Computed values

Formula, Symmetry, Method, Formation energy [eV per atom]
BiScSb2Te6, Cm, rVV10, -0.40